Simulation summary

Task: estimate the RPBE on r²SCAN geometries result for dissolved Fe in Ti (P63/mmc) (remark: the same calculation in r2SCAN missed its lab check on differences between solutes; this route is in doubt).
Answer: equilibrium activation energy for diffusion by the vacancy mechanism, relative to its most stable site 2.65 eV

Q: What does DFT (r2SCAN) give for Bi dissolved in molybdenum (Im3̄m) (remark: this method missed its lab check on differences between solutes)?
A: The equilibrium activation energy for diffusion by the vacancy mechanism, relative to its most stable site is 4.03 eV.

Q: What does optB86b-vdW on r²SCAN geometries give for dissolved Y in Hf (P63/mmc) (remark: the same calculation in r2SCAN missed its lab check on differences between solutes)?
A: The equilibrium activation energy for diffusion by the vacancy mechanism, relative to its most stable site is 3.13 eV.